{"formula": "LiMnCrO₄", "sg": "Imma", "case": "element: Li", "xc": "PBEsol+U+V (each end's U and V by linear response)", "PBEsol+U+V average voltage for complete lithium deintercalation [V]": 5.34}
{"formula": "Cs₃IrO₅", "sg": "P4/mbm", "xc": "DFT (r2SCAN)", "net magnetization [Bohr magnetons per atom]": 0.22}
{"formula": "NaScSi₂O₆", "sg": "C2/c", "xc": "DFT-PBE", "formation energy per atom [eV per atom]": -2.89}
{"formula": "V₂B₂As", "sg": "P6̄m2", "xc": "DFT-PBE", "calculated band-gap energy [eV]": 0.00}
{"formula": "AgNiPt₂O₆", "sg": "Immm", "xc": "r2SCAN+U", "formation energy per atom [eV per atom]": -0.69}
{"formula": "Sr₃Nb₄O₁₂", "sg": "P4/mmm", "xc": "DFT (r2SCAN)", "remark": "the magnetic order is undecided", "net magnetization [Bohr magnetons per atom]": 0.00}
{"formula": "MnCoB", "sg": "Pmma", "xc": "DFT (r2SCAN)", "volumetric mass density [g/cm3]": 7.45, "energy relative to the most stable decomposition products [meV atom⁻¹]": -64, "cohesive energy Ec [eV per atom]": 5.09, "total DOS at the Fermi energy [per eV per atom]": 0.34}
{"formula": "CsZnAs", "sg": "P6₃/mmc", "xc": "DFT (r2SCAN)", "formation energy per atom [eV per atom]": -0.56}
{"formula": "Mn2TeSe", "sg": "R3m", "xc": "DFT (r2SCAN)", "largest atomic magnetic moment [μ_B]": 4.31, "spontaneous magnetization [T]": 0.00, "lowest energy among non-FM spin configurations, referenced to FM [meV per magnetic atom]": -120}
{"formula": "Ba₂CrRuO₆", "sg": "Fm3̄m", "xc": "r2SCAN+U", "largest atomic magnetic moment [μ_B]": 2.32, "spontaneous magnetization [T]": 0.00, "lowest energy among non-FM spin configurations, referenced to FM [meV per magnetic atom]": -236}
{"formula": "zinc-blende InSb", "sg": "F-43m", "xc": "r2SCAN+rVV10", "volumetric mass density [g/cm3]": 5.67, "energy relative to the most stable decomposition products [meV atom⁻¹]": -185, "cohesive energy Ec [eV per atom]": 2.92, "experimental value": "density 5780 kg/m³ (zincblende, 298 K), cohesive energy 128 kcal/mol, or 2.78 eV per atom (four-coordinate structure)"}
{"formula": "NbH₃", "sg": "Fm3̄m", "xc": "DFT (r2SCAN)", "net magnetization [Bohr magnetons per atom]": 0.00}